DFT results

At the r2SCAN level, the (1 0 1) facet of Co$_4$Pt intermetallic in I4/m shows a work function Φ of 4.3 eV.
According to r2SCAN, the (1 3 0) facet of Y$_6$BiSe$_4$ (yttrium bismuth selenide) in Cmcm has a work function Φ of 3.0 eV.
According to r2SCAN, the (1 1 0) facet of cementite (Fe$_3$C) has a work function Φ of 4.5 eV.
At the r2SCAN+rVV10 level, the (1 1 1) facet of FeIr$_5$ intermetallic in Cmmm shows a work function Φ of 5.0 eV.
At the r2SCAN level, the (2 1 1) facet of Ti$_6$IrGa intermetallic in Pm$\bar{3}$ shows a work function Φ of 3.7 eV.
At the r2SCAN level, the (101) surface of Hf2Co7 in Fmmm shows a work function Φ of 4.2 eV.
According to r2SCAN, the (001) surface of Co8Pt3 in C2/m has a work function Φ of 4.5 eV.
According to r2SCAN, the (2 1 0) facet of inverse Heusler Fe$_2$CoAl has a work function Φ of 4.3 eV.
At the r2SCAN level, the (1 1 1) facet of Tb$_3$Rh$_7$Si$_4$ (terbium rhodium silicide) in C2/m shows a work function Φ of 3.8 eV.
According to r2SCAN, the (11$\bar{2}$2) facet of YPt$_2$B (yttrium platinum boride) in P6$_2$22 has a work function Φ of 4.1 eV.
At the r2SCAN level, the (1 2 0) facet of MoMnAs$_2$ (molybdenum manganese arsenide) in Pmn2$_1$ shows a work function Φ of 4.6 eV.